Calculated properties

formula & symmetry & system & measured & method & formation energy [eV per atom] \\
\hline
cubic Ba₂PtAu & Fm3̄m & - & - & r2SCAN & -0.8 \\
Li2NH & Pnma & - & Li2NH (cubic): formation enthalpy -221 kJ/mol (298 K) & r2SCAN+rVV10 & -0.6 \\
orthorhombic strontium hexafluorozirconate & Cmme & - & - & r2SCAN & -4.2 \\
Rh3TlC & Pm-3m & - & - & r2SCAN & 0.0 \\
trigonal Na₂EuO₂ & P3̄m1 & - & - & r2SCAN & -2.0 \\
tetragonal CaNb₄ & P4/nmm & without spin polarization & - & PBE & 0.2 \\
CdCl2 & R-3m & - & formation enthalpy -93 kcal/mol (291 K) & r2SCAN+rVV10 & -1.4 \\
layered lithium niobite & - & - & - & r2SCAN & -2.6 \\